With DFT-PBE, we obtain for Co3Ir2 (Immm) a total magnetic moment per atom of 0.95 μB per atom. Calculations on Ge2PbSi16Sn (Pm) ((001) in-plane biaxial strain of +3%) with DFT-PBE yield a first-shell Ge bond distance (max.) of 2.484 Å and an out-of-plane strain ε⊥ for the (001) orientation of -1.070 %. With DFT-r2SCAN, we obtain for ordered Zr0.5Ti0.5O2 (P4/nbm) (remark: doubtful) a directional harmonic mean hole mass ⟨1/mh*⟩⁻¹ of 2.941 mₑ. Calculations on cubic Ag2O (Pn-3m) with DFT-r2SCAN yield a single-crystal elastic constant C11 of 84.60 GPa, a single-crystal elastic constant C12 of 83.04 GPa and a single-crystal elastic constant C44 of -0.85 GPa. With DFT-PBE, we obtain for TaSiC2 (Pm) (-2.25% uniaxial strain along [001]) a density of states within about 0.4 eV of the Fermi energy of 0.346 states/eV per atom, a strain energy per atom of 4.063 meV per atom and a longitudinal stress in uniaxial tension (+) or compression (−) of -4.622 GPa. Calculations on C6FeGd3Mn (P6_3/m) with PBE+U yield an enthalpy of formation of -0.22 eV/atom. With DFT-PBEsol, we obtain for AlInN3Sc (Cm) (lattice parameters set to InGaAlN3 values) a calculated direct gap Eg,dir of 2.163 eV. With rSCAN, we obtain for beta-tin Si a density of states within about 0.2 eV of the Fermi energy of 0.338 states/eV per atom and an average electron speed at the Fermi level of 13.12 10⁵ m/s. With DFT-PBEsol, we obtain for Fe3Co2Ni7 (P-4m2) (+2.4% biaxial strain in the (001) plane, other dimensions held) an average nearest-neighbor distance of 2.479 Å, a shortest Co–neighbor distance in the first coordination shell of 2.474 Å and a first-shell Co bond distance (max.) of 2.535 Å. With DFT-PBEsol, we obtain for rock-salt AsIn a bulk modulus B0 of 73 GPa. Measurements on it find a bulk modulus of 40.6 GPa (6-coordinate, high-pressure phase). With revTPSS, we obtain for ordered AlSb0.25As0.75 (P-43m) ((001) in-plane biaxial strain of +2.25%) a strain energy per atom of 6.959 meV per atom and a mean in-plane stress (negative in compression) of 2.038 GPa. Calculations on CoCu2Al2 (R3m) with PET-OMat-S (machine-learned potential) yield a Voigt–Reuss–Hill shear modulus of 48.66 GPa, a polycrystalline Young's modulus (Hill) of 128.7 GPa, a single-crystal elastic constant C11 of 173.9 GPa, a single-crystal elastic constant C12 of 97.75 GPa, a single-crystal elastic constant C13 of 77.30 GPa and a single-crystal elastic constant C33 of 234.6 GPa. Calculations on GaO3Sc (R32) (+2.4% equibiaxial strain in (0001), other strain components zero) with SevenNet-l3i5 (machine-learned potential) yield a strain energy per atom of 17.23 meV per atom and a mean in-plane stress (negative in compression) of 9.938 GPa. Calculations on HfN (Fm-3m) (lattice parameters set to InN values) with PET-OMat-S (machine-learned potential) yield a bulk modulus B0 of 161 GPa. Measurements on unstrained HfN (rock salt, Fm-3m) find a bulk modulus of 306 GPa. With r²SCAN+D3(BJ), we obtain for NbWS4 (Cm) (-4.5% uniaxial strain along [010], other dimensions held) an average nearest-neighbor distance of 2.405 Å, a shortest S–neighbor distance in the first coordination shell of 2.394 Å and a first-shell S bond distance (max.) of 2.470 Å. With DFT-PBEsol, we obtain for Co2NiSi6 (Fmmm) a calculated energy gap of 0.00 eV.